DFT results

(100)-oriented orthorhombic Hf0.5Zr0.5O2 on amorphous SiO2, O vacancy with added F (charge 0; spin moment 1 μB; 0.7 Å into the orthorhombic Hf0.5Zr0.5O2 from the interface; nearest its centre are F at 0.0 Å, Hf at 2.1 Å and Zr at 2.1 Å) in a stack
functional: PBEsol on HSE06 geometries
remark: atoms' shifts narrowly missed their lab check; one small model of the interface; the alloy is an ordered stand-in
initial-state O 1s binding-energy shift caused by the defect (mean over 2 atoms 2.9 Å from the defect's centre): 0.08 eV
initial-state Si 2p binding-energy shift caused by the defect (one atom 3.0 Å from the defect's centre, the lower in value of 2 sorts there): 0.08 eV
initial-state Si 2p binding-energy shift caused by the defect (one atom 3.0 Å from the defect's centre, the higher in value of 2 sorts there): 0.15 eV
initial-state O 1s binding-energy shift caused by the defect (mean over 2 atoms 3.0 Å from the defect's centre): 0.15 eV
initial-state O 1s binding-energy shift caused by the defect (one atom 3.1 Å from the defect's centre): 0.12 eV
initial-state Hf 4f binding-energy shift caused by the defect (one atom 3.1 Å from the defect's centre): 0.07 eV

Si(001) with an overlayer of Si4O5N2, Si dangling bond (backed by three Si, a model of the Pb1 centre) with added O (charge -1; 0.2 Å into the Si from the interface; nearest its centre are O at 0.8 Å, Si at 0.8 Å and Si at 2.4 Å) in a stack
functional: PBEsol on HSE06 geometries
remark: atoms' shifts narrowly missed their lab check; one small model of the interface
initial-state O 1s binding-energy shift caused by the defect (one atom 3.1 Å from the defect's centre): -0.68 eV
initial-state O 1s binding-energy shift caused by the defect (one atom 3.2 Å from the defect's centre): -1.02 eV
initial-state O 1s binding-energy shift caused by the defect (one atom 3.3 Å from the defect's centre): -0.33 eV
initial-state Si 2p binding-energy shift caused by the defect (one atom 3.5 Å from the defect's centre): -0.65 eV
initial-state O 1s binding-energy shift caused by the defect (one atom 3.7 Å from the defect's centre, the lower in value of 2 sorts there): -0.40 eV
initial-state O 1s binding-energy shift caused by the defect (one atom 3.7 Å from the defect's centre, the higher in value of 2 sorts there): -0.29 eV